DFT results

At the DD-PBE0 level, diffusion of the pair of substitutional As and a vacancy on Si sites along the Σ5 (001) twist grain boundary in diamond-cubic Si (charge 0) (remark: not checked against measurements) shows a defect segregation energy E_seg, referenced to the same defect in bulk silicon (negative if bound) of -1.98 eV.
At the RPBE//rev-vdW-DF2 level, atomic Ni adsorbed on Ni-terminated δ-Ni2Si(100) (axes b < a < c) precovered with 15.3 Si per nm² (1.05 nm² cell) (remark: the same calculation in rev-vdW-DF2 missed its lab check on clean surfaces) shows a ΔE_form vs. Ni(s) of -0.50 eV and a change in adsorption energy relative to the clean surface (positive = weaker binding) of -0.42 eV.
At the r²SCAN+rVV10 level, wurtzite AlN with Zn on 8.33% of the cation sites and Zr on 8.33% of the cation sites ((0001) film at -1% biaxial strain, one quasi-random Al40Zn4Zr4N48 cell, uniform polarization reversal through the layered hexagonal structure) shows a V‡ per cation site of 19.59 Å3, a saddle-point c/a ratio of 1.471 and a calculated bandgap energy (at the transition state) of 2.20 eV.
According to HSE06, an Os atom occupying a Ga lattice site in wurtzite GaN (charge +2, spin 1/2, about Cs symmetry, nucleus: Os with 4 N at 1.88 to 1.96 Å, part of the defect and with the most spin) (remark: transition-metal guests' couplings missed their lab check; the orbital term is left out, and may be large; the isotropic part lacks core polarization; in a test radical the isotropic part was over 25% off the all-electron value) has a dipolar hyperfine coupling constant T of ¹⁸⁹Os (A_∥ = A_iso + 2T) of -69.4 MHz.
According to r²SCAN-D4//ωB97X-D3(BJ), the gas-phase reaction MoCp2 + Si(NH2)(OSiH3)3 → MoH(NHSi(OSiH3)3)Cp2 (second reactant: a molecular model of an amino group on oxide; surface modeled: silicon oxynitride) (remark: not checked against measurements) has an enthalpy of activation at 298 K (singlet pathway, from separated reactants) of 20.5 kJ/mol.
At the DD-r²SCAN level, Be on Al's site next to interstitial H in zinc-blende AlAs [F-43m] (in its lowest form at each charge) (remark: not checked against measurements) shows a relaxation volume in charge state 0 of -0.6 Å3, a dE_f/dε for biaxial strain in the (001) plane, tension positive, q = 0 of 3 meV/%, a strain sensitivity of the defect formation energy under [110] uniaxial tensile stress, signed minimum over orientations (q = 0) of -12 meV/% and a maximum ∂E_form/∂ε over orientations, uniaxial tension along [110] with lateral relaxation, charge state 0 of 15 meV/%.
At the r²SCAN+rVV10 level, the band of the antisymmetric C-H stretch of CH3 bonded to N (the 3rd highest in wavenumber of 3 such; one mode per cell) at the reacting site after the step Ta(NMe2)5 → Ta(NMe2)4* + NMe2* on pristine Ru(0001) (1.0 nm² cell) (remark: such values missed their lab check in r2SCAN+rVV10; the product may have lower forms) shows a vibrational frequency in the harmonic approximation of 2923 1/cm, an anharmonic vibrational frequency in the Morse approximation of 2786 1/cm and a harmonic freq. (deuterated, H → D) of 2162 1/cm.
According to DD-r²SCAN, F on O's site next to Ti on Zr's site in monoclinic ZrO2 [P21/c] (in its lowest form at each charge) (remark: the supercell may bias an open shell's anisotropy; not checked against measurements) has a lowest eigenvalue of the elastic dipole tensor in charge state 0 (positive for lattice expansion) of -7.2 eV, an intermediate principal elastic dipole component, charge 0 (sign convention: positive = expansive) of -4.7 eV and a largest eigenvalue of the defect force-dipole tensor at charge 0 (positive when the defect expands the lattice) of -1.7 eV.
According to RPBE on r²SCAN geometries, Cd diffusion by exchange with a vacancy in Ta2N [P-31m, No. 162] (on Ta's site, paired with a vacancy of Ta) (remark: not checked against measurements; activation energies built on it missed their lab check) has an E_m in the (001) plane of 3.77 eV, an upper bound on the 3D migration barrier of 4.36 eV and an E_saddle,max (solute hops) − E_min (solute–vacancy pair) of 0.88 eV.
According to TASK, an O-vacancy center plus extra F in the near-interface region of the Si4O5N2/Si(001) structure (0.6 Å into the amorphous Si4O5N2 from interface 1) (remark: one site in one model; the same calculation in HSE06 missed its lab check) has a defect level (+1/0) above E_V of silicon of 0.15 eV and a defect level (0/-1) above E_V of silicon of 0.33 eV.
According to r²SCAN+rVV10, the reaction Si-O + HCl → Si-Cl + H-O of one molecule with one Si-O bond in a-SiOₓ (x = 1.5, Si44O66 model) (at one 1.63 Å bond picked as typical, with the attacked Si bonded to 4 O, and the leaving O to 2 Si at an angle of 156° to the bond, at the transition state) (remark: the glass is a bond-switching model) has an attacked-Si Bader charge of 3.18 e, a q_Bader(leaving O) of -1.52 e, a net Bader charge on the reacting molecule's Cl of -0.72 e and an AIM charge on the hydrogen atom being transferred of 0.65 e.
According to r²SCAN+rVV10, Zr single atom on pristine InSe monolayer, free-standing (where it lands) has a Bader partial charge of zirconium of 0.98 e and a nearest-neighbour Zr–Se distance of 2.74 Å.
According to RPBE on r²SCAN+rVV10 geometries, an MFM capacitor at V = 0 (film: Pca21 HfO2 (001), both electrodes: WN (0001) with W termination) (8 cation planes thick, NiAs-type WN strained to fit the film, abrupt single-domain model, polarization counted from cubic fluorite) (remark: the same calculation in r2SCAN+rVV10 missed its lab check; the electrode is strained by up to 6.7%; includes any change in the interface's bonding) has an n-type Schottky barrier for P away from the electrode relative to P toward it of -0.49 eV.
According to optB86b-vdW on r²SCAN geometries, Ir diffusion by exchange with a vacancy in ZrSi2 [Cmcm, No. 63] (on Zr's site, paired with a vacancy of Zr, axes c < a < b, rich limits set by the pure elements or spontaneous vacancies, ignoring other compounds) (remark: the same calculation in r2SCAN missed its lab check; an upper bound; diffusion in real samples may be far faster) has a Q with thermal equilibrium vacancies (Zr-rich limit) of 6.99 eV and a Q with thermal equilibrium vacancies (Si-rich limit) of 4.98 eV.
At the HSE06 on r²SCAN geometries level, an O atom (bonded to 1 In and 3 Zn; 3.25 Å from the defect) at an O vacancy with two H 4.3 Å away (charge 0; as two H on metals; the missing O was bonded to 4 In; the metals nearest to the vacant site are In at 2.2 Å, In at 2.7 Å, In at 2.7 Å, In at 2.9 Å and Zn at 3.0 Å) in indium zinc oxide (amorphous, 1 In per 2 Zn) (remark: such values missed their lab check; a learned potential made the glass; includes a lasting rearrangement of the glass) shows a ¹⁷O quadrupolar coupling constant C_Q of -2.64 MHz.
According to r²SCAN on HSE06 geometries, a Ti substitutional in C [Fd-3m, No. 227] (charge +1, spin 1/2, about C1 symmetry) has a sum of C atomic spin populations of 0.85 electrons and a sum of Ti atomic spin populations of 0.15 electrons.